r2SCAN gives ThTiSi3 (P63/mmc) a density ρ of 6.51 g/cm^3, a decomposition energy (negative if stable) of -12 meV atom⁻¹, a cohesive energy E$_c$ of 5.63 eV/atom and a DOS at the Fermi level of 0.53 per eV per atom.
r2SCAN gives Pd$_{12}$Cu$_6$Sb (R$\bar{3}$, no. 148) a density ρ of 10.95 g/cm^3, a decomposition energy (negative if stable) of 32 meV atom⁻¹, a cohesive energy E$_c$ of 4.10 eV/atom and a DOS at the Fermi level of 0.59 per eV per atom.
r2SCAN gives TiBr (Fm-3m) (no spin) a density ρ of 5.65 g/cm^3, a cohesive energy E$_c$ of 2.88 eV/atom and a DOS at the Fermi level of 1.515 per eV per atom.
r2SCAN+rVV10 predicts that BiCuSe (Pnma, no. 62) has a density ρ of 7.53 g/cm^3, a decomposition energy (negative if stable) of 133 meV atom⁻¹, a cohesive energy E$_c$ of 3.24 eV/atom and a DOS at the Fermi level of 0.04 per eV per atom.
r2SCAN predicts that Hg$_3$Bi$_4$Sb$_2$ (C2/c, no. 15) has a density ρ of 9.39 g/cm^3, a decomposition energy (negative if stable) of 52 meV atom⁻¹, a cohesive energy E$_c$ of 1.69 eV/atom and a DOS at the Fermi level of 0.20 per eV per atom.
r2SCAN gives Sr$_3$La(CN$_2$)$_2$F$_5$ (Cm, no. 8) a density ρ of 4.44 g/cm^3, a decomposition energy (negative if stable) of -4 meV atom⁻¹ and a cohesive energy E$_c$ of 5.80 eV/atom.
r2SCAN predicts that Ti$_{16}$ReC$_8$As$_7$ (P$\bar{6}$m2, no. 187) has a density ρ of 6.17 g/cm^3, a decomposition energy (negative if stable) of 110 meV atom⁻¹, a cohesive energy E$_c$ of 6.00 eV/atom and a DOS at the Fermi level of 0.52 per eV per atom.
r2SCAN+rVV10 gives Sc$_5$GeTe$_5$ (C2/m, no. 12) a density ρ of 5.39 g/cm^3, a decomposition energy (negative if stable) of 17 meV atom⁻¹, a cohesive energy E$_c$ of 4.78 eV/atom and a DOS at the Fermi level of 0.27 per eV per atom.
r2SCAN predicts that BaPd$_2$Sb$_2$ (P4/nmm, no. 129) has a density ρ of 8.03 g/cm^3, a decomposition energy (negative if stable) of -32 meV atom⁻¹, a cohesive energy E$_c$ of 3.93 eV/atom and a DOS at the Fermi level of 0.51 per eV per atom.
r2SCAN gives La$_2$CuInS$_5$ (Pnma, no. 62) a density ρ of 5.26 g/cm^3, a decomposition energy (negative if stable) of -12 meV atom⁻¹ and a cohesive energy E$_c$ of 4.91 eV/atom.
r2SCAN+rVV10 predicts that CaScSb (I4/mmm, no. 139) has a density ρ of 4.19 g/cm^3, a decomposition energy (negative if stable) of -4 meV atom⁻¹, a cohesive energy E$_c$ of 4.07 eV/atom and a DOS at the Fermi level of 0.48 per eV per atom.
r2SCAN gives GaCrSe$_3$ (Pnma, no. 62) a density ρ of 4.94 g/cm^3, a decomposition energy (negative if stable) of -26 meV atom⁻¹ and a cohesive energy E$_c$ of 3.58 eV/atom.
revTPSS predicts that ThCo$_2$Ni$_3$ (Cmmm, no. 65) has a density ρ of 10.87 g/cm^3 and a DOS at the Fermi level of 0.83 per eV per atom.
r2SCAN gives TiTaNi6 (P-6m2) a density ρ of 10.30 g/cm^3, a decomposition energy (negative if stable) of 11 meV atom⁻¹, a cohesive energy E$_c$ of 5.46 eV/atom and a DOS at the Fermi level of 0.43 per eV per atom.
r2SCAN+rVV10 gives MgZnTeSe (P3m1, no. 156) a density ρ of 4.50 g/cm^3, a decomposition energy (negative if stable) of 37 meV atom⁻¹ and a cohesive energy E$_c$ of 3.13 eV/atom.
r2SCAN+rVV10 predicts that MgCdTeS (R3m, no. 160) has a density ρ of 4.33 g/cm^3, a decomposition energy (negative if stable) of 153 meV atom⁻¹ and a cohesive energy E$_c$ of 3.14 eV/atom.
r2SCAN predicts that Mg$_4$Cd$_2$N (I4$_1$/amd, no. 141) has a density ρ of 4.51 g/cm^3, a decomposition energy (negative if stable) of 56 meV atom⁻¹, a cohesive energy E$_c$ of 2.30 eV/atom and a DOS at the Fermi level of 0.29 per eV per atom.
r2SCAN+rVV10 gives Ba6ZrS8 (Fm-3m) a density ρ of 3.96 g/cm^3, a decomposition energy (negative if stable) of 46 meV atom⁻¹ and a cohesive energy E$_c$ of 5.22 eV/atom.
r2SCAN+rVV10 predicts that HfTe (R-3m) has a density ρ of 9.03 g/cm^3, a decomposition energy (negative if stable) of 408 meV atom⁻¹, a cohesive energy E$_c$ of 5.00 eV/atom and a DOS at the Fermi level of 1.07 per eV per atom.
r2SCAN+rVV10 predicts that Cu$_2$CdSiSe$_4$ (Pmn2$_1$, no. 31) has a density ρ of 5.48 g/cm^3, a decomposition energy (negative if stable) of -1 meV atom⁻¹ and a cohesive energy E$_c$ of 3.61 eV/atom.
r2SCAN predicts that HfZrO$_4$ (P$\bar{1}$, no. 2) has a density ρ of 7.92 g/cm^3, a decomposition energy (negative if stable) of 0 meV atom⁻¹ and a cohesive energy E$_c$ of 7.67 eV/atom.
r2SCAN+rVV10 predicts that SrPdF$_4$ (I4/mcm, no. 140) has a density ρ of 5.03 g/cm^3, a decomposition energy (negative if stable) of -2 meV atom⁻¹ and a cohesive energy E$_c$ of 4.51 eV/atom. In the lab, it shows a density of 5 g/cm³ (KBrF4 type, X-ray).
r2SCAN+rVV10 predicts that La$_4$ON$_2$ (R$\bar{3}$m, no. 166) has a density ρ of 6.72 g/cm^3, a decomposition energy (negative if stable) of 32 meV atom⁻¹, a cohesive energy E$_c$ of 6.03 eV/atom and a DOS at the Fermi level of 0.37 per eV per atom.
r2SCAN predicts that Ru$_2$Ge (Pnma, no. 62) has a density ρ of 11.06 g/cm^3, a decomposition energy (negative if stable) of 99 meV atom⁻¹, a cohesive energy E$_c$ of 5.56 eV/atom and a DOS at the Fermi level of 0.79 per eV per atom.